DFT-r2SCAN run on rhombohedral ScY₃Sr₃S₈ (R3̄m) finished: hyperbolic window width = 0.00 eV, interband ε2 averaged over 800–2500 nm = 1.9
DFT-r2SCAN run on Nb3V2Rh (Cmmm) finished: hyperbolic window width = 0.00 eV, interband ε2 averaged over 800–2500 nm = 69
DFT-r2SCAN run on monoclinic Sn₂Rh₂Ba₂N (C2/m) finished: hyperbolic window width = 0.00 eV, interband ε2 averaged over 800–2500 nm = 18
DFT-r2SCAN run on orthorhombic In₂PdSr (Cmcm) finished: hyperbolic window width = 0.00 eV, interband ε2 averaged over 800–2500 nm = 29
DFT-r2SCAN run on tetragonal TcLaSiN (P4/nmm) finished: hyperbolic window width = 0.17 eV, interband ε2 averaged over 800–2500 nm = 13
DFT-r2SCAN run on tetragonal Pd₅Rh (P4/mmm) finished: hyperbolic window width = 0.00 eV, interband ε2 averaged over 800–2500 nm = 52
DFT-r2SCAN run on hexagonal GaPd₂Y (P6₃/mmc) finished: hyperbolic window width = 0.00 eV, interband ε2 averaged over 800–2500 nm = 27
DFT-r2SCAN run on TiCu6Be6 (Immm) finished: hyperbolic window width = 0.00 eV, interband ε2 averaged over 800–2500 nm = 51
DFT-r2SCAN run on hexagonal AlCuCa (P6̄2m) finished: hyperbolic window width = 0.00 eV, interband ε2 averaged over 800–2500 nm = 36
DFT-r2SCAN run on Ti3NbRh4 (Pmma) finished: hyperbolic window width = 0.00 eV, interband ε2 averaged over 800–2500 nm = 48
DFT-r2SCAN run on orthorhombic In₃PdBa (Cmcm) finished: hyperbolic window width = 0.00 eV, interband ε2 averaged over 800–2500 nm = 39
r2SCAN+rVV10 run on monoclinic La₆GeSb₂Se₃ (C2/m) finished: hyperbolic window width = 0.00 eV, interband ε2 averaged over 800–2500 nm = 2.9
r2SCAN+rVV10 run on tetragonal SnAu₂BaSb (I4̄m2) finished: hyperbolic window width = 0.00 eV, interband ε2 averaged over 800–2500 nm = 42
DFT-r2SCAN run on HfZrCSe (P63mc) finished: hyperbolic window width = 0.00 eV, interband ε2 averaged over 800–2500 nm = 30
DFT-r2SCAN run on orthorhombic Pd₂BaGe₂ (Cmcm) finished: hyperbolic window width = 0.00 eV, interband ε2 averaged over 800–2500 nm = 18
DFT-r2SCAN run on orthorhombic Mg₂YCa₂ (Cmmm) finished: hyperbolic window width = 0.00 eV, interband ε2 averaged over 800–2500 nm = 29
DFT-r2SCAN run on orthorhombic PdLaGeSi (Cmcm) finished: hyperbolic window width = 0.00 eV, interband ε2 averaged over 800–2500 nm = 24
r2SCAN+rVV10 run on monoclinic AuLa₄SeS₂ (P2/m) finished: hyperbolic window width = 0.00 eV, interband ε2 averaged over 800–2500 nm = 26
r2SCAN+rVV10 run on tetragonal InPd₂BaSb (P4/nmm) finished: hyperbolic window width = 0.00 eV, interband ε2 averaged over 800–2500 nm = 37
DFT-r2SCAN run on orthorhombic Cu₂Pd₁₀La (Fmmm) finished: hyperbolic window width = 0.00 eV, interband ε2 averaged over 800–2500 nm = 44
DFT-r2SCAN run on orthorhombic Al₄NiSr (Cmcm) finished: hyperbolic window width = 0.00 eV, interband ε2 averaged over 800–2500 nm = 42
DFT-r2SCAN run on rhombohedral IrLa₂Sr (R3̄m) finished: hyperbolic window width = 0.00 eV, interband ε2 averaged over 800–2500 nm = 34
DFT-r2SCAN run on orthorhombic AlCuPt₃ (Cmcm) finished: hyperbolic window width = 0.00 eV, interband ε2 averaged over 800–2500 nm = 35
DFT-r2SCAN run on SrAuIn4 (Pmma) finished: hyperbolic window width = 0.00 eV, interband ε2 averaged over 800–2500 nm = 56